| crystal | system | method | interatomic distance between the newly bonded Ge and F atoms in the product [Å] | interatomic distance between the newly bonded Ge and H atoms in the product [Å] |
|---|---|---|---|---|
| H-terminated Ge(100)-(2×1) (one H per dimer atom) | etch step (*Ge)2(*GeH)Ge(OCH3) + HF(g) → (*Ge)2GeF(OCH3) + *GeH2 (HF breaking the Ge-Ge dimer bond), 1.28 nm² cell | r²SCAN+rVV10 | 1.77 | 1.52 |